DFT results

* post-reaction complex for the gas-phase silyl transfer WOF$_4$ + SiHCl$_3$ → WO(SiCl$_3$)F$_3$ + HF, singlet: ωB97X-D3(BJ) W-F distance (bond that the reaction breaks) 2.43 Å, W-F Mayer bond order (bond that the reaction breaks) 0.21, H-Si distance (bond that the reaction breaks) 2.82 Å, H-Si Mayer bond order (bond that the reaction breaks) 0.00, W-Si distance (bond that the reaction forms) 2.60 Å, W-Si Mayer bond order (bond that the reaction forms) 0.83
* MoOCl$_3$* → MoOCl$_2$* + Cl* on Mo(110) precovered with 10.7 CO/nm², 1.12 nm² cell: RPBE//rev-vdW-DF2 (remark: an adsorbed state may be short-lived; it may split as it lands; the saddle has no imaginary mode on a rigid slab; the reactant is unbound in this method, so this means little; the top lies below the separated reactants or products) activation barrier from the adsorbed reactant -0.02 eV
* reaction Al(C2H5)* + H* → Al* + C2H6* on Al/Cu-terminated θ-CuAl2(101): RPBE//rev-vdW-DF2 activation barrier from the separately adsorbed reactants 1.56 eV
* Ag [Fm-3m], dissolved Rh: RPBE on r2SCAN geometries (remark: the same calculation in r2SCAN missed its lab check on differences between solutes) equilibrium activation energy of diffusion by vacancies, from its most stable site 1.84 eV
* Lu-doped layered hexagonal GaN (33.3% of cation sites, layers held flat), clamped to the wurtzite phase's (0001) plane at +2% biaxial strain, one quasi-random Ga32Lu16N48 cell: LDA (remark: not checked against measurements) lattice constant a 3.394 Å, lattice constant c 4.773 Å
* titanium disilicide [Cmcm], V_Ti–C complex: r2SCAN+rVV10 on rescaled r2SCAN geometries (remark: not checked against measurements) log10 of the vacancies per host atom needed to trap half of the C (100 °C) -8.7, log10 of the vacancies per host atom needed to trap half of the C (400 °C) -5.0, log10 of the vacancies per host atom needed to trap half of the C (800 °C) -3.2
* bixbyite yttrium oxide, Y vacancy (V$_{Y}$), on the Y site with 6 O neighbours at a mean 2.28 Å, net spin 3 μB at charge +2 and 2 μB at charge +1: r2SCAN (remark: the spin is unsure; one charge would lose its carrier to a band; the host also self-traps holes; from an extrapolated curve; such barriers missed their lab check, and real ones can be far lower) classical capture barrier from the configuration-coordinate curves (hole capture at charge +1) 0.19 eV, Marcus capture barrier (hole capture at charge +1) 0.20 eV
* bare monoclinic HfO2(001), surface O atom (bonded to 2 Hf, and to Si of the adsorbate; 0.1 Å above the adsorbate-free surface's top heavy atom) beside reacted SiMe3(NHSiMe3) (split into C3H10NSi (on Hf) and C3H9Si (on O)), coverage 0.95 per nm²: HSE06 ΔSCF on r2SCAN+rVV10 geometries (remark: its lab check passed, but had no case like this; the surface is metastable, as it has a lower form; other products may be lower) core-level O 1s binding energy (from the vacuum level of the adsorbate-free surface, calibrated to one measured line) 536.90 eV, core-level O 1s binding-energy shift (relative to the substrate's own line) 0.86 eV
* amorphous In-Ga-Zn oxide (In:Ga:Zn = 3:1:1), In atom (bonded to 5 O; to 6 O without the defect; 3.79 Å from the defect) at interstitial H (charge -1; as H on metal; nearest metals Zn at 1.7 Å, In at 1.8 Å, Zn at 2.8 Å, Ga at 3.1 Å and In at 3.2 Å): HSE06 on r2SCAN geometries (remark: such values missed their lab check, which had only other elements; a learned potential made the glass; usually not the lowest form at this charge) quadrupole coupling C_Q of ¹¹⁵In 211 MHz
* zinc-blende boron arsenide, complex formed by an As-on-B antisite and Be on the B site (As$_{B}$–Be$_{B}$), in its lowest form at each charge: HSE06 (remark: not checked against measurements) change in formation energy at a hydrostatic volume change of -1.5% (charge 0) 310 meV, change in formation energy at a hydrostatic volume change of +1.5% (charge 0) -304 meV, change in formation energy at -2% biaxial strain in the (001) plane in the most favourable orientation (charge 0) 578 meV, change in formation energy at +2% biaxial strain in the (001) plane in the most favourable orientation (charge 0) -661 meV, change in formation energy at -1% strain under uniaxial stress along [110] in the most favourable orientation (charge 0) 123 meV, change in formation energy at +1% strain under uniaxial stress along [110] in the most favourable orientation (charge 0) -182 meV
* clean (1-102) face of Al$_2$O$_3$ in the alpha phase, Cl atom (bonded to Al of the surface; accepting an H bond from O) of reacted HCl (split into Cl (on Al) and H (on O)), coverage 0.82 per nm²: HSE06 ΔSCF on r2SCAN+rVV10 geometries (remark: its lab check passed, but had no case like this; other products may be lower) core-level Cl 2p3/2 binding energy (from the vacuum level of the adsorbate-free surface, calibrated to one measured line) 203.56 eV
* MoCl$_4$ on the Si-terminated (112) surface of tetragonal MoSi$_2$ bearing 6.5 CH$_3$ species per nm², 1.24 nm² cell: RPBE//rev-vdW-DF2 (remark: the same calculation in rev-vdW-DF2 missed its lab check on clean surfaces; the surface itself rearranges; the layer rearranges into a higher form than its reference, and a lower one may exist; it may split as it lands; the layer has a lower arrangement that the search missed; may include a further rebuilding of the surface) change in adsorption energy from the clean surface (positive if weaker) 3.18 eV
* O dangling bond (backed by one Si) with added F near the interface of SiO2 on the polar faces of 4H-SiC, 3.3 Å into the amorphous SiO2 from interface 1, the Si face, (0001), of 4H-SiC against SiO2: HISS (remark: one site in one model; a lower structure may be missing; the passivant doesn't stay bonded at the defect; the defect moves or rebonds away from this site; its depth differs with its charge; the same calculation in HSE06 missed its lab check) transition level above valence band of 4H-SiC (+1/-1) 1.71 eV, transition level above valence band of 4H-SiC (-1/-2) 3.49 eV
* α-cristobalite SiO2(101) with 4.9 single silanols per nm², reaction O-SiH2(OH)* + H2O → O-SiH(OH)2* + H2 (co-reactant's ligand exchange; following O-H* + SiH2(NEt2)2 → O-SiH2(NEt2)* + HNEt2 and then O-SiH2(NEt2)* + H2O → O-SiH2(OH)* + HNEt2; the grafted Si is bonded to one O of the surface), 1.63 nm² cell: HSE06-D3(BJ)//r2SCAN+rVV10 with a ωB97M-V cluster correction (remark: not checked against measurements) adsorption energy before reaction (negative if bound) -0.76 eV, reaction energy (from the separated reactants to the separated products) -1.22 eV, reaction energy (from the separated reactants to the adsorbed products, before desorption) -1.29 eV, desorption energy of the gaseous product 0.07 eV
* Gd–Si co-doped polar o-phase Hf$_{0.5}$Zr$_{0.5}$O$_2$ (Pca2_1) with Gd on 12.5% and Si on 6.25% of cation sites, compensated by vacancies on 3.12% of O sites, stress-free, one quasi-random Hf13Zr13Gd4Si2O62 cell, single domain, axis 1 the long one and 3 along the polarization as counted from fluorite: HSE06 (remark: not checked against measurements; the polar phase is strongly distorted; a more distorted form of the stress-free polar phase is lower) elastic constant C44 63 GPa, elastic constant C55 57 GPa, elastic constant C66 89 GPa
* wurtzite GaN [P63mc], Mn on Ga's site next to interstitial N, charge 0, spin 5/2, about C1 symmetry, nucleus: Mn with 5 N at 1.89 to 2.07 Å, part of the defect and with the most spin: HSE06 (remark: a state with opposed spins is lower; not HSE06's ground state) net spin on the atom (in its Voronoi cell) 3.903 electrons, net s spin on the atom (in its PAW sphere) 0.024 electrons, net p spin on the atom (in its PAW sphere) 0.065 electrons, net d spin on the atom (in its PAW sphere) 3.721 electrons
* osmium [P6$_3$/mmc], isolated 1.08 nm thick (0001) slab, 5 atomic layers, with 7.7 H atoms/nm² adsorbed in an ordered layer on the top face, 300 K, current along [1-100]: RPBE on rescaled r2SCAN geometries (remark: not checked against measurements) ballistic conductance per width 20.0 G₀/nm, ballistic conductance per cross-sectional area 1.42 ×10¹⁵ S/m², ratio to the bulk's ballistic conductance per area 1.27, ratio to the bulk's conductivity (at the same constant relaxation time) 0.900, ratio to the clean film's ballistic conductance (along the same crystal direction) 0.922
* hydroxylated wurtzite ZnO(0001), with 5.6 bridging OH per nm², surface Zn atom (bonded to 3 O, and to O of the adsorbate; 1.2 Å below the adsorbate-free surface's top heavy atom) beside the adsorbed product of the step O-SnCl3* + H2O → O-SnCl2(OH)* + HCl (earlier: SnCl4 binds at O-H and loses Cl as HCl), coverage 0.92 per nm²: r2SCAN ΔSCF on r2SCAN+rVV10 geometries (remark: its lab check passed, but had no case like this; the slab has an unscreened polarization field; the slab's own field lowers the top's lines by roughly 0.2 eV against the substrate's; the product may have lower forms) core-level Zn 2p3/2 binding-energy shift (relative to the substrate's own line) 0.25 eV, initial-state part of the Zn 2p3/2 shift (relative to the substrate's own line) 0.05 eV
* TaN(100) (cubic, clean, distorted), N atom (bonded to C and W) of intact adsorbed W(NtBu)2(NMe2)2, coverage 0.65 per nm²: PBEsol ΔSCF on r2SCAN+rVV10 geometries (remark: not checked against measurements; the thin slab distorts; the surface is metastable, as it has a lower form; the slab is probably too thin, so it may be 0.4 eV off; at best metastable, as a reacted form is lower; a bond of the surface opens) core-level N 1s binding-energy shift (relative to N bonded to C and W in gaseous W(NtBu)2(NMe2)2, after adding the adsorbate-free surface's work function) -1.72 eV
* alpha-germanium, complex formed by C on a lattice site and S on a lattice site (C$_{Ge}$–S$_{Ge}$), at the measured lattice, charge 0: r2SCAN (remark: such values missed their lab check; one k-point can split like atoms by about 0.3 eV) initial-state Ge 2p binding-energy shift from the perfect crystal (mean over 3 atoms 2.7 Å from the defect's centre) -0.07 eV, initial-state Ge 2p binding-energy shift from the perfect crystal (mean over 3 atoms 3.3 Å from the defect's centre) 0.67 eV, initial-state Ge 2p binding-energy shift from the perfect crystal (mean over 2 atoms 4.0 Å from the defect's centre) 0.02 eV, initial-state Ge 2p binding-energy shift from the perfect crystal (mean over 3 atoms 4.9 Å from the defect's centre) -0.25 eV, initial-state Ge 2p binding-energy shift from the perfect crystal (mean over 3 atoms 5.3 Å from the defect's centre) 0.06 eV, initial-state Ge 2p binding-energy shift from the perfect crystal (mean over 2 atoms 5.6 Å from the defect's centre) -0.14 eV
* interstitial O in amorphous In-Zn oxide (In:Zn = 1:5), at a site where it rests at charge 0 as a peroxide ion, with O bonded to In at 2.16 Å, In at 2.21 Å, and O bonded to Zn at 1.97 Å, Zn at 2.00 Å: HSE06 (remark: a learned potential made the glass; not checked against measurements, and a related check on crystals missed; the RPA puts such levels lower in energy; one site in one model; includes a lasting rearrangement of the glass) transition level below conduction band (0/-2) 0.90 eV
* fluorinated β-Ga$_2$O$_3$(010) with 11.6 F/nm², ligand transfer F* + CH3OH → OCH3* + HF, which hands OCH3 to a top Ga atom (originally bonded to 3 F and 2 O), 1.37 nm² cell: transition-state theory on HSE06-D3(BJ)//r2SCAN+rVV10 (remark: r2SCAN+rVV10 missed its lab check on barriers; the products lie above the transition state; the surface is metastable, as it has a lower form) log10 of the rate constant of crossing the barrier in s⁻¹ (from the adsorbed state, 150 °C) -0.3, log10 of the rate constant of crossing the barrier in s⁻¹ (from the adsorbed state, 250 °C) 2.3, log10 of the rate constant of crossing the barrier in s⁻¹ (from the adsorbed state, 350 °C) 4.1
* HZO [Pc], complex formed by Sr on the Hf site and Y on the Hf site (Sr$_{Hf}$–Y$_{Hf}$), an ordered alloy, in its lowest form at each charge: HSE06 (remark: the pair may not be bound; not checked against measurements) relaxation volume (charge -3, Fermi level at the valence band top) 23.7 Å³, relaxation volume (charge -3, Fermi level at the conduction band bottom) 18.5 Å³, slope of the formation energy with tensile biaxial strain in the (001) plane (charge -3, Fermi level at the valence band top) -379 meV/%, slope of the formation energy with tensile strain under uniaxial stress along [100] (charge -3, Fermi level at the valence band top) -42 meV/%
* clean Si$_{0.5}$Ge$_{0.5}$(100)-p(2×2) with buckled dimers, O atom (bonded to H and O, and to Si of the surface) of intact adsorbed H2O2, coverage 0.82 per nm²: r2SCAN+rVV10 (remark: one random arrangement of the alloy; at best metastable, as a reacted form is lower) bond length O-H 0.99 Å, bond length O-O 1.47 Å, bond length O-Si (to the surface) 1.92 Å, height above the adsorbate-free surface's top heavy atom 1.0 Å